Simulation summary

According to MACE-MPA-0 (machine-learned potential), Ni3Pt3Co3W2Mn (space group P-1) has a transverse sound velocity v_t of the polycrystalline aggregate of 2.850 km s⁻¹ and a Debye characteristic temperature from elastic data of 401.4 K.
According to r2SCAN meta-GGA, SnPb3Se2Te2 (space group R3m) (remark: without LO-TO splitting) has a highest optical phonon frequency at Γ of 144 cm⁻¹.